DFT results

formula; case; method; remark; result
SiH3(NiPr2) adsorbed on the clean MgO(100) surface; intact molecule, surface coverage 0.71 nm^-2; r²SCAN+rVV10; -; "net Bader charge on the adsorbate -0.09 e; vacuum level shift on adsorption 0.22 eV"
CoCp(CO)2 adsorbed on fluorinated monoclinic HfO2(-111), with 18.3 F per nm²; coverage 0.76 per nm², intact; r²SCAN+rVV10; "the surface is metastable, as it has a lower form; a bond of the surface opens"; "net Bader charge on the adsorbate 0.10 e; vacuum level shift on adsorption -0.85 eV"
CH2NC adsorbed on Mo(111); -; rev-vdW-DF2; -; "net Bader charge on the adsorbate -1.48 e; work function change on adsorption (one adsorbate per 1.2 nm²) -0.10 eV; highest harmonic wavenumber of the adsorbate 3015 cm-1"
HNMe2 adsorbed on bare amorphous InGaZnO4; coverage 0.86 per nm², intact; r²SCAN+rVV10; one small patch, and a learned potential made the glass; "net Bader charge on the adsorbate 0.14 e; vacuum level shift on adsorption -0.94 eV"
chain-C6 adsorbed on Ru(10-15); chain-C6: a chain of bare carbon atoms; rev-vdW-DF2; -; "net Bader charge on the adsorbate -1.85 e; work function change on adsorption (one adsorbate per 1.35 nm²) 0.11 eV; highest harmonic wavenumber of the adsorbate 1459 cm-1"
ZrI4 adsorbed on α-cristobalite SiO2(101) with 4.9 single silanols per nm²; coverage 0.61 per nm², intact; r²SCAN+rVV10; -; "net Bader charge on the adsorbate 0.05 e; vacuum level shift on adsorption 0.39 eV"
Ta(HBr)(NH)Br4 adsorbed on the N termination of epsilon-TaN(10-11); -; rev-vdW-DF2; some starts fell apart, so it may be short-lived; "net Bader charge on the adsorbate -1.08 e; work function change on adsorption (one adsorbate per 1.12 nm²) -0.21 eV; highest harmonic wavenumber of the adsorbate 3088 cm-1"
SiCl2CH3 surface species on a TaSi2(10-12) slab with silicon termination; -; rev-vdW-DF2; -; "net Bader charge on the adsorbate -0.36 e; work function change on adsorption (one adsorbate per 1.53 nm²) 0.29 eV; highest harmonic wavenumber of the adsorbate 3029 cm-1"
O2 adsorbed on fluorinated bixbyite Y2O3(111), with 3.1 bridging F per nm²; coverage 0.52 per nm², intact; r²SCAN+rVV10; -; "net Bader charge on the adsorbate -0.05 e; vacuum level shift on adsorption -0.04 eV; magnitude of the adsorbate's Hirshfeld spin moment 1.91 μB"
Mo(C6H6)2 adsorbed on amorphous Al2O3 with 7.2 OH per nm²; coverage 0.90 per nm², intact; r²SCAN+rVV10; "one small patch, and a learned potential made the glass; the surface is metastable, as it has a lower form"; "net Bader charge on the adsorbate 0.03 e; vacuum level shift on adsorption -0.21 eV"
atomic C adsorbed on Si-terminated C54-TiSi2(111) precovered with 13.2 Si per nm²; 1.36 nm² cell; rev-vdW-DF2; the search may have missed a lower arrangement of the layer; "net Bader charge on the adsorbate -2.50 e; work function change on adsorption -0.16 eV; highest harmonic wavenumber of the adsorbate 708 cm-1"
Ti(CH3CH(CH2)CH3)Cl3 adsorbed on Al-terminated γ-TiAl(110); -; rev-vdW-DF2; -; "net Bader charge on the adsorbate -1.80 e; work function change on adsorption (one adsorbate per 1.37 nm²) 0.13 eV; highest harmonic wavenumber of the adsorbate 2997 cm-1"
HNMe2 adsorbed on Si0.5Ge0.5(100)-(2×1), with one Cl on each dimer atom; intact molecule, surface coverage 0.82 nm^-2; r²SCAN+rVV10; "one random arrangement of the alloy; a bond of the surface opens"; "net Bader charge on the adsorbate 0.22 e; vacuum level shift on adsorption -1.01 eV"
cyclo[CCCHCHCH]* on Si-terminated CoSi2(111); -; rev-vdW-DF2; -; "net Bader charge on the adsorbate -1.75 e; work function change on adsorption (one adsorbate per 1.12 nm²) -0.40 eV; highest harmonic wavenumber of the adsorbate 3129 cm-1"
AlH3(N(CH3)3) adsorbed on Al/Ni-terminated NiAl(110) precovered with 2.4 acac per nm²; 1.64 nm² cell, acac: acetylacetonate; rev-vdW-DF2; -; "net Bader charge on the adsorbate 0.40 e; work function change on adsorption -0.59 eV; highest harmonic wavenumber of the adsorbate 3086 cm-1"
CH3C(O)N* on Co(0001); -; rev-vdW-DF2; -; "net Bader charge on the adsorbate -0.92 e; work function change on adsorption (one adsorbate per 0.85 nm²) -0.61 eV; highest harmonic wavenumber of the adsorbate 3065 cm-1"
atomic H on CH-precovered Ir(111) (7.8 CH/nm²); 1.03 nm² surface supercell; rev-vdW-DF2; -; "net Bader charge on the adsorbate -0.08 e; work function change on adsorption -0.01 eV; highest harmonic wavenumber of the adsorbate 2091 cm-1"
CCHCO* on Cu(111); -; rev-vdW-DF2; -; "net Bader charge on the adsorbate -0.40 e; work function change on adsorption (one adsorbate per 0.9 nm²) -0.54 eV; highest harmonic wavenumber of the adsorbate 3027 cm-1"
GaEt3 adsorbed on Ge(100)-(2×1), with one H on each dimer atom; intact molecule, surface coverage 0.78 nm^-2; r²SCAN+rVV10; -; "net Bader charge on the adsorbate -0.07 e; vacuum level shift on adsorption 0.12 eV"
Rh(CH2CHCH2)(CH2CHCH) adsorbed on Rh(111); -; rev-vdW-DF2; -; "net Bader charge on the adsorbate -0.11 e; work function change on adsorption (one adsorbate per 1.01 nm²) -1.03 eV; highest harmonic wavenumber of the adsorbate 3100 cm-1"
CF3COOH adsorbed on the clean α-MoO3(010) surface; intact molecule, surface coverage 0.77 nm^-2; r²SCAN+rVV10; -; "net Bader charge on the adsorbate 0.00 e; vacuum level shift on adsorption 0.00 eV"
AlHCl adsorbed on Al-terminated Al3Ta(110); -; rev-vdW-DF2; -; "net Bader charge on the adsorbate -0.44 e; work function change on adsorption (one adsorbate per 1.4 nm²) 0.36 eV; highest harmonic wavenumber of the adsorbate 1267 cm-1"
cyclo[CCH2CHCHCHCHCHCH] adsorbed on Al-terminated θ-CuAl2(001); -; rev-vdW-DF2; -; "net Bader charge on the adsorbate -2.62 e; work function change on adsorption (one adsorbate per 1.46 nm²) -0.01 eV; highest harmonic wavenumber of the adsorbate 3027 cm-1"
CHOH adsorbed on the Al/Rh-terminated RhAl(110) surface; -; rev-vdW-DF2; -; "net Bader charge on the adsorbate 0.01 e; work function change on adsorption (one adsorbate per 1.01 nm²) -0.21 eV; highest harmonic wavenumber of the adsorbate 3132 cm-1"
C2H5 adsorbed on Pt(111); -; rev-vdW-DF2; -; "net Bader charge on the adsorbate 0.06 e; work function change on adsorption (one adsorbate per 1.29 nm²) -0.41 eV; highest harmonic wavenumber of the adsorbate 3003 cm-1"
GeH4 adsorbed on TiN(111), with a full layer of NH in the places of the next N; coverage 1.08 per nm², intact; r²SCAN+rVV10; an idealized termination; "net Bader charge on the adsorbate 0.00 e; work function change on adsorption 0.04 eV"
Ti(N(CH3)2) adsorbed on Al-terminated Al3Ti(110); -; rev-vdW-DF2; the program warned about an electronic state; "net Bader charge on the adsorbate 0.02 e; work function change on adsorption (one adsorbate per 1.4 nm²) -0.60 eV; highest harmonic wavenumber of the adsorbate 2983 cm-1"
SiH2 adsorbed on Ru/Si-terminated CsCl-type RuSi(110); -; rev-vdW-DF2; -; "net Bader charge on the adsorbate 0.26 e; work function change on adsorption (one adsorbate per 0.97 nm²) 0.08 eV; highest harmonic wavenumber of the adsorbate 2085 cm-1"
TiI4 adsorbed on the clean RuAl(110) surface; intact molecule, surface coverage 1.00 nm^-2; r²SCAN+rVV10; "partly dissociated, with a bond stretched by over 18%; at best metastable, as a reacted form is lower in r2SCAN+rVV10"; "net Bader charge on the adsorbate -0.20 e; work function change on adsorption -0.49 eV"
SiMe3(NMe2) adsorbed on W(110), with half a layer of O in threefold hollows (2×1); coverage 0.88 per nm², intact; r²SCAN+rVV10; -; "net Bader charge on the adsorbate 0.07 e; work function change on adsorption -0.65 eV"
Me2AlCl on Si(111) whose top Si atoms each carry one Cl; intact molecule, surface coverage 0.87 nm^-2; r²SCAN+rVV10; -; "net Bader charge on the adsorbate 0.01 e; vacuum level shift on adsorption 0.11 eV"
Cl atom adsorbed on the clean Ta(110) surface; adsorbate density 0.81 nm^-2; r²SCAN+rVV10; -; "net Bader charge on the adsorbate -0.72 e; work function change on adsorption -0.13 eV; magnitude of the adsorbate's Hirshfeld spin moment 0.00 μB"